DFT results

Calculations on AgHg$_2$InSe$_4$ (#121) (-3% (001) biaxial strain, out-of-plane dimension fixed) with DFT (r2SCAN) yield a mean distance to the nearest neighbour of 2.586 Å, a shortest distance from Ag to its first shell of neighbours of 2.581 Å and a longest distance from Ag to its first shell of neighbours of 2.581 Å.
Calculations on SrGa$_2$Se$_2$Te$_2$ (#66) (at the lattice parameters of BaGa$_2$Se$_2$Te$_2$) with DFT (r2SCAN) yield a mean distance to the nearest neighbour of 2.646 Å and a mean distance from the Sr site to its 8 nearest neighbours of 3.509 Å.
Calculations on W$_4$Pt (#166) (at the lattice parameters of V$_4$Pt) with DFT (r2SCAN) yield a mean distance to the nearest neighbour of 2.519 Å and a mean distance from the W site to its 14 nearest neighbours of 2.770 Å.
With DFT (r2SCAN), we obtain for AuAgCl$_6$ (#149) (sheared by +3.38% between the [0001] and [1-100] axes) a mean distance to the nearest neighbour of 2.402 Å, a shortest distance from Cl to its first shell of neighbours of 2.375 Å and a longest distance from Cl to its first shell of neighbours of 2.682 Å.
With DFT (r2SCAN), we obtain for V$_4$FeW$_3$ (#229) (sheared by +1.8% between the [110] and [001] axes) a mean distance to the nearest neighbour of 2.593 Å, a shortest distance from V to its first shell of neighbours of 2.593 Å and a longest distance from V to its first shell of neighbours of 2.638 Å.
With DFT (r2SCAN), we obtain for cubic Na$_3$Sb (+2.25% (001) biaxial strain, out-of-plane dimension fixed) a mean distance to the nearest neighbour of 3.271 Å, a shortest distance from Sb to its first shell of neighbours of 3.271 Å and a longest distance from Sb to its first shell of neighbours of 3.271 Å.
With hybrid DFT (HSE06), we obtain for Tl$_2$SiF$_6$ (#225) (at the lattice parameters of Cs$_2$SiF$_6$) a mean distance to the nearest neighbour of 2.042 Å and a mean distance from the Tl site to its 12 nearest neighbours of 3.226 Å.
Calculations on Lu$_2$RuAgC (#123) (at the lattice parameters of La$_2$RuAgC) with DFT (r2SCAN) yield a mean distance to the nearest neighbour of 2.514 Å and a mean distance from the Lu site to its 2 nearest neighbours of 2.678 Å.
With DFT-PBEsol, we obtain for TiSiP$_2$ (#6) (at the lattice parameters of ZrSiP$_2$) a mean distance to the nearest neighbour of 2.383 Å and a mean distance from the Ti site to its 9 nearest neighbours of 2.725 Å.
Calculations on WGa2 (Cmcm) (on the lattice of WAl2) with DFT (r2SCAN) yield a mean distance to the nearest neighbour of 2.602 Å and a mean distance from the Ga site to its 12 nearest neighbours of 2.795 Å.
With DFT-PBEsol, we obtain for RbC2N2Br (C2/m) (-2.25% biaxial strain in the (001) plane, other dimensions held) a mean distance to the nearest neighbour of 1.620 Å, a shortest distance from Br to its first shell of neighbours of 2.091 Å and a longest distance from Br to its first shell of neighbours of 2.091 Å.
Calculations on TiRuCoP$_2$ (#119) (at the lattice parameters of ScRuCoP$_2$) with DFT (r2SCAN) yield a mean distance to the nearest neighbour of 2.370 Å and a mean distance from the Ti site to its 16 nearest neighbours of 2.964 Å.
With r2SCAN+D3(BJ), we obtain for β-InSe (P63/mmc) (+1% uniaxial strain along [11-20], other dimensions held) a mean distance to the nearest neighbour of 2.646 Å, a shortest distance from Se to its first shell of neighbours of 2.646 Å and a longest distance from Se to its first shell of neighbours of 2.650 Å.
Calculations on AgAlSe$_2$ (#156) (uniaxial ε_[1-100] = +1.5%, ε$_⊥$ = 0) with hybrid DFT (HSE06) yield a mean distance to the nearest neighbour of 2.554 Å, a shortest distance from Al to its first shell of neighbours of 2.524 Å and a longest distance from Al to its first shell of neighbours of 2.658 Å.
With DFT-PBEsol, we obtain for RbC$_2$O$_2$ (#12) (at the lattice parameters of CsC$_2$O$_2$) a mean distance to the nearest neighbour of 1.622 Å and a mean distance from the Rb site to its 6 nearest neighbours of 3.063 Å.
Calculations on ZrSn$_2$S$_5$Se (#156) (at the lattice parameters of TiSn$_2$S$_5$Se) with r2SCAN+D3(BJ) yield a mean distance to the nearest neighbour of 2.561 Å and a mean distance from the Zr site to its 6 nearest neighbours of 2.599 Å.
With DFT (r2SCAN), we obtain for In2AlP2As (P-3m1) (on the lattice of In2AlP2Sb) a mean distance to the nearest neighbour of 2.737 Å and a mean distance from the As site to its 6 nearest neighbours of 2.946 Å.
Calculations on Zr$_3$CuZn$_2$ (#123) (at the lattice parameters of Ti$_3$CuZn$_2$) with DFT (r2SCAN) yield a mean distance to the nearest neighbour of 2.742 Å and a mean distance from the Zr site to its 12 nearest neighbours of 2.767 Å.
With hybrid DFT (HSE06), we obtain for MgCd$_2$S$_2$Te (#156) (+4.5% (0001) biaxial strain, out-of-plane dimension fixed) a mean distance to the nearest neighbour of 2.637 Å, a shortest distance from Te to its first shell of neighbours of 2.816 Å and a longest distance from Te to its first shell of neighbours of 2.854 Å.
Calculations on AlYSn$_2$ (#139) (at the lattice parameters of MgYSn$_2$) with DFT (r2SCAN) yield a mean distance to the nearest neighbour of 3.224 Å and a mean distance from the Al site to its 12 nearest neighbours of 3.263 Å.
Calculations on ScPd$_2$Mg$_2$ (#164) (at the lattice parameters of ScPd$_2$In$_2$) with DFT (r2SCAN) yield a mean distance to the nearest neighbour of 2.741 Å and a mean distance from the Mg site to its 11 nearest neighbours of 3.022 Å.
With DFT (r2SCAN), we obtain for MgNbCuNi (F-43m) (on the lattice of MgNbIrNi) a mean distance to the nearest neighbour of 2.680 Å and a mean distance from the Cu site to its 8 nearest neighbours of 2.680 Å.
With DFT (r2SCAN), we obtain for TaNbCuAl$_3$ (#160) (uniaxial ε_[1-100] = +2%, ε$_⊥$ = 0) a mean distance to the nearest neighbour of 2.613 Å, a shortest distance from Ta to its first shell of neighbours of 2.883 Å and a longest distance from Ta to its first shell of neighbours of 3.204 Å.
Calculations on LiMgBO3 (P-1) (on the lattice of LiCdBO3) with DFT (r2SCAN) yield a mean distance to the nearest neighbour of 1.588 Å and a mean distance from the Mg site to its 5 nearest neighbours of 2.190 Å.